At the r²SCAN level, CdBi2O (space group Pmna) (wavelength: 633, thickness: 10) shows a minimum plasma energy over polarizations of 0.92 eV, a plasma frequency anisotropy ωp,mid/ωp,max along the principal axes of 0.62, a reflectance R at λ = 633 nm of 77 %, a plasmonic figure of merit −ε′/ε″ at 633 nm of 0.77, a L* of 90 and a redness (a*) of 0.00.

At the r²SCAN level, K2GeH3 (space group P3m1) shows a minimum plasma energy over polarizations of 0.34 eV, a plasma frequency anisotropy ωp,mid/ωp,max along the principal axes of 1, a solar absorptance of a flat surface of 71 %, a visible light transmittance of a film 200 nm thick of 16 %, a plasmonic figure of merit −ε′/ε″ at 555 nm of 0.00 and a reflectance R at λ = 555 nm of 11 %.

According to r2SCAN+rVV10, AgCuCdAlSe4 (space group I-4) has a minimum plasma energy over polarizations of 2.07 eV, a plasma frequency anisotropy ωp,mid/ωp,max along the principal axes of 1, a solar absorptance of a flat surface of 74 %, a visible light transmittance of a film 10 nm thick of 89 %, a plasmonic figure of merit −ε′/ε″ at 1064 nm of 0.96 and a reflectance R at λ = 1064 nm of 49 %.

According to r²SCAN, Cs2Au3Br (space group P-3m1) has a minimum plasma energy over polarizations of 0.31 eV, a plasma frequency anisotropy ωp,mid/ωp,max along the principal axes of 1, a solar absorptance of a flat surface of 50 %, a visible light transmittance of a film 10 nm thick of 77 %, a plasmonic figure of merit −ε′/ε″ at 633 nm of 0.10 and a reflectance R at λ = 633 nm of 46 %.

According to r²SCAN, Bi2In2Ga3SnO11 (space group P3m1) has a minimum plasma energy over polarizations of 0.58 eV, a plasma frequency anisotropy ωp,mid/ωp,max along the principal axes of 1, a solar absorptance of a flat surface of 65 %, a visible light transmittance of a film 10 nm thick of 76 %, a plasmonic figure of merit −ε′/ε″ at 633 nm of 0.00 and a reflectance R at λ = 633 nm of 16 %.

At the r²SCAN level, gold diantimonide (space group Pa-3) (wavelength: 633, thickness: 10) shows a minimum plasma energy over polarizations of 4.87 eV, a plasma frequency anisotropy ωp,mid/ωp,max along the principal axes of 1, a reflectance R at λ = 633 nm of 63 %, a plasmonic figure of merit −ε′/ε″ at 633 nm of 0.11, a L* of 83 and a redness (a*) of 1.

According to GGA-PBEsol, YSiS (space group P3m1) (wavelength: 633, thickness: 10) has a minimum plasma energy over polarizations of 0.37 eV, a plasma frequency anisotropy ωp,mid/ωp,max along the principal axes of 1, a photon-energy span of the optically clear window above the lowest-lying plasmon mode of 0.00 eV, a reflectance R at λ = 633 nm of 14 %, a plasmonic figure of merit −ε′/ε″ at 633 nm of 0.00 and a L* of 49.

At the r2SCAN+rVV10 level, NaSc2HfO2N2 (space group R-3m) shows a minimum plasma energy over polarizations of 0.35 eV, a plasma frequency anisotropy ωp,mid/ωp,max along the principal axes of 1, a solar absorptance of a flat surface of 53 %, a visible light transmittance of a film 10 nm thick of 68 %, a plasmonic figure of merit −ε′/ε″ at 633 nm of 0.14 and a reflectance R at λ = 633 nm of 42 %.

At the r²SCAN level, HfAl3C3 (space group P6_3/mmc) shows a minimum plasma energy over polarizations of 0.97 eV, a plasma frequency anisotropy ωp,mid/ωp,max along the principal axes of 1, a solar absorptance of a flat surface of 55 %, a visible light transmittance of a film 200 nm thick of 11 %, a plasmonic figure of merit −ε′/ε″ at 555 nm of 0.00 and a reflectance R at λ = 555 nm of 21 %.

According to r²SCAN, Li2Cu5S5 (space group C2) has a minimum plasma energy over polarizations of 3.52 eV, a plasma frequency anisotropy ωp,mid/ωp,max along the principal axes of 0.90, a solar absorptance of a flat surface of 44 %, a visible light transmittance of a film 10 nm thick of 92 %, a plasmonic figure of merit −ε′/ε″ at 633 nm of 1.28 and a reflectance R at λ = 633 nm of 53 %.

According to GGA-PBEsol, ScW2C3 (space group P63/mmc) (wavelength: 633, thickness: 10) has a minimum plasma energy over polarizations of 3.77 eV, a plasma frequency anisotropy ωp,mid/ωp,max along the principal axes of 1, a reflectance R at λ = 633 nm of 34 %, a plasmonic figure of merit −ε′/ε″ at 633 nm of 0.00, a L* of 69 and a redness (a*) of -4.

At the r²SCAN level, Cu13Al2SnS16 (space group Pmm2) shows a minimum plasma energy over polarizations of 2.14 eV, a plasma frequency anisotropy ωp,mid/ωp,max along the principal axes of 0.92, a solar absorptance of a flat surface of 49 %, a visible light transmittance of a film 200 nm thick of 12 %, a plasmonic figure of merit −ε′/ε″ at 555 nm of 0.00 and a reflectance R at λ = 555 nm of 6 %.

At the r2SCAN+rVV10 level, Li7Cu3AlGe4 (space group P-43m) shows a minimum plasma energy over polarizations of 5.58 eV, a plasma frequency anisotropy ωp,mid/ωp,max along the principal axes of 1, a solar absorptance of a flat surface of 37 %, a visible light transmittance of a film 10 nm thick of 72 %, a plasmonic figure of merit −ε′/ε″ at 633 nm of 0.76 and a reflectance R at λ = 633 nm of 41 %.

At the r2SCAN+rVV10 level, Li3W2O7 (space group Cmc2_1) (wavelength: 633, thickness: 10) shows a minimum plasma energy over polarizations of 0.62 eV, a plasma frequency anisotropy ωp,mid/ωp,max along the principal axes of 0.86, a photon-energy span of the optically clear window above the lowest-lying plasmon mode of 2.06 eV, a reflectance R at λ = 633 nm of 7 %, a plasmonic figure of merit −ε′/ε″ at 633 nm of 0.00 and a L* of 36.

According to r²SCAN, Mg12Ti3CO13N (space group P3m1) (wavelength: 555, thickness: 200) has a minimum plasma energy over polarizations of 0.00 eV, a plasma frequency anisotropy ωp,mid/ωp,max along the principal axes of 1, a photon-energy span of the optically clear window above the lowest-lying plasmon mode of 0.00 eV, a reflectance R at λ = 555 nm of 10 %, a plasmonic figure of merit −ε′/ε″ at 555 nm of 0.00 and a L* of 39.

According to r²SCAN, InGaVO4 (space group R3m) has a minimum plasma energy over polarizations of 1.28 eV, a plasma frequency anisotropy ωp,mid/ωp,max along the principal axes of 1, a solar absorptance of a flat surface of 67 %, a visible light transmittance of a film 10 nm thick of 83 %, a plasmonic figure of merit −ε′/ε″ at 633 nm of 0.28 and a reflectance R at λ = 633 nm of 34 %.